DFT results

the reaction Ru(CF3C(O)CC(CF3)O)(hfac)* → Ru(hfac)* + CF3C(O)CC(CF3)O* on Ru(0001), hfac: hexafluoroacetylacetonate by harmonic transition-state theory on rev-vdW-DF2 (remark: this method missed its lab check on barriers; the barrier may be too low, as DFT didn't follow the whole path; DFT didn't follow the whole path) -> log10 of the forward rate coefficient in s⁻¹ at 200 °C 3.7, log10 of the forward rate coefficient in s⁻¹ at 300 °C 5.5, log10 of the forward rate coefficient in s⁻¹ at 400 °C 6.7, 300 °C reverse rate constant per site at unit coverages, log10(k/s⁻¹) 6.8
the gas-phase reaction SiMe3Cl + H2O → SiMe3(OH) + HCl by transition-state theory on ωB97M-V//PBE0-D3(BJ) (remark: not checked against measurements; the barrier from the reactants' complex may be much higher) -> lg(k′/s⁻¹) at 200 °C and 100 Pa coreactant partial pressure, pseudo-first-order -8.8, lg(k′/s⁻¹) at 300 °C and 100 Pa coreactant partial pressure, pseudo-first-order -6.8, lg(k′/s⁻¹) at 400 °C and 100 Pa coreactant partial pressure, pseudo-first-order -5.4
2H-MoS₂ [No. 194], point defect Cu_{Mo} by r2SCAN+rVV10 with HSE06 band edges (remark: this method missed its lab check on levels) -> zero-phonon energy for electron capture at a centre of charge 0 0.95 eV, Franck–Condon relaxation energy on electron trapping by the 0 charge state 0.03 eV, emission FWHM at 300 K for electron capture in charge state 0 0.10 eV
amorphous Al₂O₃ with 7.2 OH/nm², WCl5 adsorbed, at a gas pressure of 10 Pa, in a 1.11 nm² simulation cell by transition-state theory on ωB97M-V//r2SCAN+rVV10 (remark: not checked against measurements; includes a surface proton's move; one patch of a glass that a learned potential made; the adsorbed molecule has a nearly broken bond; the slab has a lower form) -> log10 θeq of the intact molecule at 250 °C, neglecting reactions 0.0
gas-phase dissociative ionization e⁻ + FeCpCl → FeCp + Cl⁺ + 2 e⁻ by r2SCAN-D4//ωB97X-D3(BJ) (remark: not checked against measurements; a ground state's spin is unsure) -> Eth (thermochemical, 0 K) 17.82 eV
a-Ga-Zn-O (cation ratio Ga:Zn = 1:5), O atom (bonded to 4 Zn; 3.80 Å from the defect) at interstitial H (charge +1; as a hydroxyl; nearest metals Zn at 2.4 Å, Zn at 2.5 Å, Zn at 2.5 Å, Zn at 2.6 Å and Zn at 2.6 Å) by HSE06 on r2SCAN geometries (remark: such values missed their lab check; a learned potential made the glass) -> ¹⁷O quadrupole coupling constant (C_Q) 1.29 MHz
diamond cubic Si [Fd-3m], Pt on Si's site next to a vacancy of Si, in its lowest form at each charge by HSE06 -> change in defect formation energy at -1.5% volumetric strain under hydrostatic deformation, charge state -2, Fermi level at the VBM -391 meV, change in defect formation energy at +1.5% volumetric strain under hydrostatic deformation, charge state -2, Fermi level at the VBM 370 meV, strain-induced change in formation energy of the defect in charge state -2 with the Fermi level at the valence band maximum, most favourable orientation, (001) biaxial strain of -2% -871 meV, strain-induced change in formation energy of the defect in charge state -2 with the Fermi level at the valence band maximum, most favourable orientation, (001) biaxial strain of +2% 260 meV, strain-induced shift in formation energy for the lowest-energy defect orientation, uniaxial stress along [110], -1% strain, q = -2, EF = E_VBM -377 meV, strain-induced shift in formation energy for the lowest-energy defect orientation, uniaxial stress along [110], +1% strain, q = -2, EF = E_VBM -11 meV
clean molybdenum (110) surface, reaction MoCl5 → MoCl4* + Cl* at a full inhibitor layer of phenol (bound by phenol → C6H5O* + ½ H2; 2.6 per nm²), at a gas pressure of 10 Pa, in a 1.54 nm² simulation cell by transition-state theory on rev-vdW-DF2//r2SCAN+rVV10 (remark: not checked against measurements; each molecule is taken to wait as the bound ion; the adsorbed precursor is ionized, so this holds only at about one per cell; with estimated vibrations) -> Arrhenius activation energy Ea with the adsorbed state as initial state, T = 400 °C 0.72 eV, log10 of the first-order rate constant for reaction of the adsorbed species, in s⁻¹, at 400 °C 6.6, log10(r_fwd / s⁻¹) per site at 400 °C, reverse reaction neglected 2.0
amorphous Al₂O₃ capped with amorphous HfO₂, O atom (bonded to 1 Al at 1.84 Å and 2 Hf at 2.08 to 2.12 Å; 2.8 Å from the defect's centre; 1.7 Å into the amorphous HfO2 from the interface) at an O vacancy (charge +1; spin moment 1 μB; 3.1 Å into the amorphous HfO2 from the interface) in a stack by r2SCAN ΔSCF on HSE06 geometries (remark: atoms' shifts narrowly missed their lab check; one small model of the interface; the mean of any spin-split line) -> O 1s chemical shift relative to the same atom in the absence of the defect 0.25 eV
amorphous Si₂N₂O with 1.7 × 10¹⁴ NH₂/cm², 3.4 × 10¹⁴ OH/cm² and 3.4 × 10¹⁴ NH/cm², etch step (*NH)2(*O)SiF + HF(g) + NH3(g) → (*NH)(*O)SiF2 + *NH2 + NH3(g) (HF breaking the Si-N back bond, with NH3 as the proton's relay), 1.18 nm² cell, at the silicon atom that initially has bonds of 1.59 Å to fluorine, 1.64 Å to oxygen and 1.69 and 1.71 Å to nitrogen and loses the 1.71 Å bond by transition-state theory on r2SCAN+rVV10 (remark: this method missed its lab check on barriers; its edge-sharing tetrahedra may be unusually reactive; one patch of a glass that a learned potential made; one site of one small amorphous model; the surface is metastable, as it has a lower form) -> log10 of the forward rate constant (s⁻¹) at 25 °C, starting from the adsorbed reactant 5.5, log10 of the forward rate constant (s⁻¹) at 250 °C, starting from the adsorbed reactant 8.0, log10 of the forward rate constant (s⁻¹) at 600 °C, starting from the adsorbed reactant 9.3
interstitial H atom in the vicinity of the a-HfO₂/a-In₃GaZn₂O₈ interface, within amorphous In₃GaZn₂O₈, 6.3 Å off interface 1, attached to 1 O in charge state q = +1, to 2 In in charge state q = -1 by HISS (remark: one site in one model; one charge is only metastable; the glass itself may hold the carrier; its depth differs with its charge; the same calculation in HSE06 missed its lab check) -> thermodynamic charge-state transition energy (+1/-1) measured from the valence band top of amorphous In₃GaZn₂O₈ 3.76 eV
CH₃C(CH₂)CH₂(ads) → CH₃C(CH)CH₂(ads) + H(ads) on Al₃Sc(111) with mixed Al/Sc termination by optB88-vdW//rev-vdW-DF2 (remark: the same calculation in rev-vdW-DF2 missed its lab check) -> Ea from the adsorbed reactant 0.93 eV
Cu_Si defect in the topmost plane of the Si-terminated (111) surface of CoSi₂ by rev-vdW-DF2 (remark: this method missed its lab check on pure metals; the thin clean slab is slightly more stable with its upper planes slid) -> formation energy of substitutional Cu on the Si site (referenced to the elemental solids) 1.41 eV, energy of the impurity at this site relative to the same kind of site 6.1 Å deep (negative means more stable here) 0.18 eV
amorphous In-Ga oxide (In:Ga = 3:1), In atom (with a share of the trapped electrons; neighbours O at 2.12, 2.16, 2.17, 2.20 and 2.47 Å; nearest metal Ga at 2.77 Å; 3.69 Å from the defect) at an O vacancy holding one H (charge -1; as H on metal; the missing O was bonded to 3 In and 1 Ga; nearest metals In at 2.1 Å, Ga at 2.2 Å, In at 2.5 Å, In at 2.7 Å and In at 3.7 Å) by HSE06 ΔSCF on r2SCAN geometries (remark: not checked against measurements; a learned potential made the glass; it may ionize in a larger cell; metals trap two of the electrons, and in HSE06 such forms are almost never as stable as charge +1; without the cell's charged background, about 0.2 eV higher per unit of positive charge) -> ΔEB(In 3d) with respect to the pristine-film In average -0.71 eV
heavily doped β-Ga₂O₃ (C2/m) in which Sc occupies 1.67% of the Ga positions (N_Sc = 6.3×10²⁰ cm⁻³), dopants: neutral and periodic, site neighbors: 6 O, lattice: undoped r2SCAN, SOC: off by TASK on r2SCAN geometries (remark: not checked against measurements) -> mean energy Ed − Ev of the Sc-derived d level within the conduction band 6.57 eV, lower edge of the Sc d level in the conduction band relative to the VBM 6.34 eV, highest energy of the Sc d manifold in the CB relative to the VB edge 6.93 eV, Sc d-level filling in the conduction band 0.0 %, Sc contribution to the Sc d-derived level in the conduction band 69 %
Si_S defect in a free-standing 2H-WS₂ monolayer by rev-vdW-DF2 (remark: a lower bound, as the guest's own compounds aren't counted; not checked against measurements) -> formation energy of the neutral defect under W-rich conditions, with μ_Si referenced to diamond-structure Si 2.74 eV, formation energy of the neutral defect under S-rich conditions, with μ_Si referenced to diamond-structure Si 3.98 eV
bare W(110), one impact of a neutral 25 eV Cl atom, incident along the normal, aimed at a point 0.1 Å from the highest W atom, on a line that passes 0.10 Å from W at the top and 1.48 Å from W 2.1 Å below the top, slab at 0 K, depths below the host's highest atom, negative above it by r2SCAN molecular dynamics (remark: one trajectory, not a mean) -> slab kinetic energy at 34.3 fs 11.06 eV, slab kinetic energy at 41.3 fs 8.69 eV, slab kinetic energy at 83.8 fs 4.86 eV, slab kinetic energy at 293.8 fs 4.55 eV
amorphous Ga-Zn-O (Ga:Zn = 5:1) containing one interstitial H₂ molecule, mean of void-adjacent sites by r2SCAN + transition-state theory (remark: a learned potential made the glass; not checked against measurements) -> lg of the lowest-barrier H₂ → metal–H + hydroxyl rate in s⁻¹, 0 charge state, 100 °C 0.6, lg of the lowest-barrier H₂ → metal–H + hydroxyl rate in s⁻¹, 0 charge state, 250 °C 3.9, lg of the lowest-barrier H₂ → metal–H + hydroxyl rate in s⁻¹, 0 charge state, 400 °C 5.6
aqueous cleavage of the Si-H bond of Si(SiH3)(CH3)(OH)-H (a cluster model of silicon with carbon) by HF2⁻, 3 additional explicit H₂O, etchant at 1 mol L⁻¹, associative reaction path by B3LYP-D4/C-PCM (remark: this method missed its lab check) -> Gibbs free energy at 25 °C of the upper point relative to the lower point (points taken from the ωB97M-V barrier) 81.4 kJ mol⁻¹
fcc Cu(111) / D022 Al3V(112) junction, from bottom to top, interface supercell of 19:4 surface cells, strain no more than 2%, close-packed rows 23° off those of the crystal before by r2SCAN (remark: this method missed its lab check; an idealized interface) -> Wad of the Cu/Al₃V interface with Cu below 2.62 J m-2
Al₃Ti [No. 139], V_Al-V_Ti divacancy, D0_22 structure by r2SCAN (remark: this method missed its lab check on diffusion in compounds; uses lower magnetic states in which it wasn't relaxed) -> effective defect formation energy in the stoichiometric compound at 300 °C 3.45 eV
AlCpI2 adsorbed on Al/Ni-terminated NiAl(110) by RPBE//rev-vdW-DF2 (remark: the same calculation in rev-vdW-DF2 missed its lab check; some starts fell apart, so it may be short-lived) -> E_ads (negative if bound) -0.33 eV, reaction energy to form it from solid aluminum and gaseous CH₄, HI and H₂ 4.29 eV
SiMe3(NEt2) adsorbed on bare β-Mo2N(001), 0.69 intact molecules per nm² by r2SCAN+rVV10 (remark: the surface is metastable, as it has a lower form) -> E_def,surf 0.16 eV, energy cost of distorting the adsorbate from its free geometry to its adsorbed geometry 0.69 eV, interaction energy between the deformed adsorbate and the deformed surface -2.24 eV, dispersion component of the adsorption energy from the nonlocal correlation functional -0.91 eV
a-SiO₂ (4.1 Si-CH₃/nm²), etch step (*O)2Si(CH3)2 + H2O(g) → (*O)2Si(CH3)(OH) + CH4(g) (H2O replacing CH3), Si site, starting coordination 2 O (1.64, 1.65 Å) + 2 C (1.84, 1.85 Å), rupture of the 1.85 Å bond, lateral cell area 1.45 nm² by r2SCAN+rVV10 (remark: one patch of a glass that a learned potential made; one site of one small amorphous model) -> calculated thin-slab bandgap (before the etch step, surface states included) 6.14 eV, calculated thin-slab energy gap at the reaction saddle point, taking surface states into account 5.65 eV